(11$\bar{2}$0)-oriented ordered ZnS$_{0.25}$Se$_{0.5}$Te$_{0.25}$ surface [P3m1], 4.0 Å film | DFT-LDA (remark: doubtful: it includes the strain energy of another functional's geometry) | surface energy: 0.43 J/m²